compound, space group, system, functional, remark, result
Y6GaAs2Se3, C2/m, "neutral interstitial C (C_{i}), 36-atom cell", r²SCAN+SOC, -, D(E) averaged from about 0.4 eV below to about 0.4 eV above EF 0.252 states/eV per atom
Ti2WMoC3, P1, -, DFT-HSE06, -, D(E) averaged from about 0.4 eV below to about 0.4 eV above EF 0.277 states/eV per atom
HfZn3Al2Ga, C2/m, -, HSEsol, -, D(E) averaged from about 0.4 eV below to about 0.4 eV above EF 0.236 states/eV per atom; Voigt–Reuss–Hill shear modulus 57.96 GPa; Young's modulus (Voigt–Reuss–Hill average) 143.0 GPa; ΔH_mix relative to HfZn3Ga3 (R-3m) and HfZn3Al3 (R-3m) -4.989 meV per atom; Poisson's ratio (Voigt–Reuss–Hill average) 0.234; vL (polycrystal) 4.998 km/s
Cr3WMo2C6, P3m1, "neutral Mo vacancy (V_{Mo}) (site 1 of 2), 48-atom cell", DFT-PBEsol, -, D(E) averaged from about 0.4 eV below to about 0.4 eV above EF 0.328 states/eV per atom
PbSn2HgTe4, P2/m, -, HSEsol, -, D(E) averaged from about 0.4 eV below to about 0.4 eV above EF 0.253 states/eV per atom
TaIrAl2, P4/mmm, -, WC, -, D(E) averaged from about 0.4 eV below to about 0.4 eV above EF 0.269 states/eV per atom
Ca2MnPt4Ga3, P-4m2, -, DFT-HSE06, -, D(E) averaged from about 0.4 eV below to about 0.4 eV above EF 0.308 states/eV per atom; degree of spin polarisation around EF 0.30 %; highest spin magnetic moment among all atomic sites 4.350 μB
ordered Mg0.5Zn2.5Pd, C2/m, -, r²SCAN+SOC, doubtful, D(E) averaged from about 0.4 eV below to about 0.4 eV above EF 0.270 states/eV per atom
ordered CaAl1.5Ga2.5, C222, -, MS-PBEl, -, D(E) averaged from about 0.4 eV below to about 0.4 eV above EF 0.292 states/eV per atom
GdNi7O12, Im-3, -, HISS, -, D(E) averaged from about 0.4 eV below to about 0.4 eV above EF 0.105 states/eV per atom; degree of spin polarisation around EF 100 %; highest spin magnetic moment among all atomic sites 6.982 μB
Co2CdSi, Cmmm, -, DFT-PBEsol, doubtful: it relaxed to a cell whose proportions differ from the given one's by over 8%, D(E) averaged from about 0.4 eV below to about 0.4 eV above EF 0.694 states/eV per atom; Voigt–Reuss–Hill shear modulus 88.88 GPa; Young's modulus (Voigt–Reuss–Hill average) 228.9 GPa; c11 327.9 GPa; c12 112.3 GPa; c13 121.9 GPa
La2RuIrP2O2, P-4m2, "neutral O vacancy (V_{O}) (site 2 of 2), 32-atom cell", DFT-PBEsol, -, D(E) averaged from about 0.4 eV below to about 0.4 eV above EF 0.273 states/eV per atom